Simulation summary

r2SCAN meta-GGA predicts that monoclinic La3Pt4Ga2 (C2/m) has a shear modulus of 15.4 GPa, a Young's modulus of 43.8 GPa, a Poisson ratio of 0.42, a density of 11.1 g/cm³, a hydrostatic bulk modulus of 86.0 GPa and a universal anisotropy index of 2.1.
r2SCAN meta-GGA gives rhombohedral Ba2Mg3Ag (R-3m) a shear modulus of 10.1 GPa, a Young's modulus of 26.8 GPa, a Poisson ratio of 0.32, a density of 3.97 g/cm³, a hydrostatic bulk modulus of 25.1 GPa and a universal anisotropy index of 0.27.
r2SCAN meta-GGA gives tetragonal TiTa2Ir9 (P4/mmm) a shear modulus of 215 GPa, a Young's modulus of 532 GPa, a Poisson ratio of 0.24, a density of 20.2 g/cm³, a hydrostatic bulk modulus of 340 GPa and a universal anisotropy index of 0.39.
r2SCAN meta-GGA gives orthorhombic PtGe2 (Pnnm) a shear modulus of 61.7 GPa, a Young's modulus of 159 GPa, a Poisson ratio of 0.29, a density of 10.6 g/cm³, a hydrostatic bulk modulus of 119 GPa and a universal anisotropy index of 1.0.
r2SCAN meta-GGA predicts that cubic HfTaNbIr (F-43m) has a shear modulus of 80.0 GPa, a Young's modulus of 213 GPa, a Poisson ratio of 0.33, a density of 15.5 g/cm³, a hydrostatic bulk modulus of 213 GPa and a universal anisotropy index of 0.12.
r²SCAN+rVV10 predicts that Ba5BiSbO2 (P4/mmm) has a shear modulus of 16.4 GPa, a Young's modulus of 43.4 GPa, a Poisson ratio of 0.32, a density of 5.77 g/cm³, a hydrostatic bulk modulus of 41.1 GPa and a universal anisotropy index of 2.3.
r2SCAN meta-GGA predicts that cubic Eu2OsH6 (Fm-3m) has a shear modulus of 32.5 GPa, a Young's modulus of 82.1 GPa, a Poisson ratio of 0.26, a density of 7.87 g/cm³, a hydrostatic bulk modulus of 58.1 GPa and a universal anisotropy index of 0.13.
r2SCAN meta-GGA predicts that Rh3Ge2 (P-3m1) has a shear modulus of 69.9 GPa, a Young's modulus of 187 GPa, a Poisson ratio of 0.34, a density of 10.1 g/cm³, a hydrostatic bulk modulus of 191 GPa and a universal anisotropy index of 0.42.
r²SCAN+rVV10 predicts that triclinic C20H18N2O6 (P-1) has a shear modulus of 7.2 GPa, a Young's modulus of 18.5 GPa, a Poisson ratio of 0.29, a density of 1.56 g/cm³, a hydrostatic bulk modulus of 13.4 GPa and a universal anisotropy index of 5.8.
r2SCAN meta-GGA gives Ti4SnP2S (P-6m2) a shear modulus of 69.6 GPa, a Young's modulus of 175 GPa, a Poisson ratio of 0.26, a density of 5.01 g/cm³, a hydrostatic bulk modulus of 122 GPa and a universal anisotropy index of 0.60.
r2SCAN meta-GGA predicts that orthorhombic NbW4Mo3 (Pmmm) has a shear modulus of 132 GPa, a Young's modulus of 343 GPa, a Poisson ratio of 0.30, a density of 14.5 g/cm³, a hydrostatic bulk modulus of 282 GPa and a universal anisotropy index of 0.13.
r2SCAN meta-GGA predicts that Mg6Pd5Sn (Immm) has a shear modulus of 29.2 GPa, a Young's modulus of 79.2 GPa, a Poisson ratio of 0.36, a density of 6.60 g/cm³, a hydrostatic bulk modulus of 92.2 GPa and a universal anisotropy index of 5.5.
r2SCAN meta-GGA predicts that Pd6Au2B (Fm-3m) has a shear modulus of 42.3 GPa, a Young's modulus of 117 GPa, a Poisson ratio of 0.39, a density of 13.1 g/cm³, a hydrostatic bulk modulus of 173 GPa and a universal anisotropy index of 0.30.
r2SCAN meta-GGA predicts that ZrPd3 (P63/mmc) has a shear modulus of 69.9 GPa, a Young's modulus of 186 GPa, a Poisson ratio of 0.33, a density of 10.6 g/cm³, a hydrostatic bulk modulus of 185 GPa and a universal anisotropy index of 0.48.
r2SCAN meta-GGA predicts that Sr2RhIr3Sn4 (P-4m2) has a shear modulus of 31.9 GPa, a Young's modulus of 87.5 GPa, a Poisson ratio of 0.37, a density of 9.92 g/cm³, a hydrostatic bulk modulus of 112 GPa and a universal anisotropy index of 0.15.
r2SCAN meta-GGA gives trigonal Sc3AsP2 (P-3m1) a shear modulus of 66.3 GPa, a Young's modulus of 162 GPa, a Poisson ratio of 0.23, a density of 3.89 g/cm³, a hydrostatic bulk modulus of 98.8 GPa and a universal anisotropy index of 0.33.